Simulation summary

Q: What does RPBE-D3//r2SCAN+rVV10 give for AlMe2Cl adsorbed on amorphous SiO2 with 4.1 Si-CH3 per nm² (coverage 0.69 per nm², intact) (remark: not checked against measurements; one small patch, and a learned potential made the glass)?
A: The adsorption energy (against half a free [AlMe2Cl]2 molecule) is -0.26 eV.

Q: What does r2SCAN+rVV10 give for a free-standing rock-salt (Fm-3m) MgO(210) slab with 11 cation layers (bare) (remark: not checked against measurements)?
A: The surface stress along the cell's 4.19 Å edge (positive if tensile) is 4.90 N/m, the surface stress perpendicular to the cell's 4.19 Å edge (positive if tensile) is -1.78 N/m and the magnitude of the shear surface stress along the cell's 4.19 Å edge is 0.00 N/m.

Q: What does ωB97M-V without VV10//ωB97X-D3(BJ) give for gaseous GeMeF2 (name: difluoro(methyl)germanium)?
A: The dipole moment is 3.37 D.

Q: What does r²SCAN give for cleavage fracture on (211) planes in calcium fluoride in Fm-3m, #225 (fluorite-type structure, cut between atomic planes 1.11 Å apart, with Ca and F outermost on both sides)?
A: The traction (at a rigid opening of 0.15 Å) is 7.86 GPa, the traction (at a rigid opening of 0.3 Å) is 12.0 GPa, the traction (at a rigid opening of 0.45 Å) is 14.0 GPa, the traction (at a rigid opening of 0.6 Å) is 14.6 GPa, the traction (at a rigid opening of 0.8 Å) is 14.2 GPa and the traction (at a rigid opening of 1.05 Å) is 12.7 GPa.

Q: What does HSE06 on r2SCAN geometries give for an O atom (bonded to 1 In, 1 Ga and 1 Zn; 3.05 Å from the defect) at interstitial H (charge +1; as a hydroxyl; nearest metals Ga at 2.3 Å, Zn at 2.4 Å, Zn at 2.6 Å, In at 2.8 Å and In at 2.8 Å) in amorphous InGaZnO4 (remark: such values missed their lab check; a learned potential made the glass; includes a lasting rearrangement of the glass)?
A: The quadrupole coupling C_Q of ¹⁷O is 6.12 MHz.

Q: What does GGA-PBEsol give for gallium(III) arsenide in F-43m, #216 (in tension along [211], other stresses relaxed)?
A: The true tensile stress (at 15% tensile strain) is 12.2 GPa, the true tensile stress (at 17.5% tensile strain) is 12.9 GPa, the true tensile stress (at 18.8% tensile strain) is 13.0 GPa, the true tensile stress (at 20% tensile strain) is 12.9 GPa, the true tensile stress (at 21.2% tensile strain) is 12.8 GPa and the true tensile stress (at 22.5% tensile strain) is 12.2 GPa.

Task: estimate the r2SCAN on r2SCAN+rVV10 geometries result for a surface Al atom (bonded to 5 O, and to F of the adsorbate; 3.3 Å below the adsorbate-free surface's top heavy atom) beside reacted ClF3 (split into ClFO (with O from the slab, with no bond to the surface) and 2 × F (on Al)) on amorphous Al2O3 with 7.2 OH groups/nm² (coverage 0.90 per nm²) (remark: one small patch, and a learned potential made the glass; the surface is metastable, as it has a lower form; other products may be lower).
Answer: Bader charge of Al (ground state) 2.53 e and Bader charge of Al (with the core hole, counting its charge) 3.01 e

Q: What does DD-PBE0 give for interstitial hydrogen in amorphous gallium zinc oxide (Ga:Zn = 1:5) (28 sampled sites that can trap electrons, Fermi level at the conduction band minimum) (remark: a learned potential made the glass)?
A: The share of sites whose stable charge is +1 is 54 % and the share of sites whose stable charge is -1 is 46 %.